compound, case, functional, remark, CBO (PtS2 CBM minus polar-layer CBM) [eV], PtS2 CB edge vs. vacuum below the polar layer [eV]
single-layer PtS2 stacked on polar single-layer Ga2Te3 with the α-In2Se3 structure, "(2×2)/(√3×√3)R30° supercell, polar layer strained to match, polarization pointing away from PtS2 on its octahedral side", HSE06 on r²SCAN+rVV10 geometries, not checked against measurements, 0.582, -3.345